Compound; Symmetry; Case; Method; Remark; Result
C; No. 227; Fe_i, charge q = 0, 2S = 2, n_def = 1×10²⁰ cm⁻³; HSE06 (partly with r²SCAN force constants) + T-matrix and Boltzmann transport; "the same calculation in r2SCAN missed its lab check; leaves out scattering by the defect's spin or reorientation; from a small supercell, whose images affect the defect strongly"; "mean phonon-defect scattering rate (4 THz) 5.3 ns⁻¹; mean phonon-defect scattering rate (6 THz) 340 ns⁻¹; mean phonon-defect scattering rate (8 THz) 470 ns⁻¹; mean phonon-defect scattering rate (12 THz) 170 ns⁻¹; mean phonon-defect scattering rate (16 THz) 210 ns⁻¹; mean phonon-defect scattering rate (24 THz) 210 ns⁻¹"
ZrO2 (Pca2₁); -; (001) film, biaxial strain ε = +1%, uniform switching, tetragonal pathway; PBEsol; not checked against measurements; "switching barrier 43.6 meV per formula unit; spontaneous polarization (half the charge switched along c) 50.8 μC/cm²"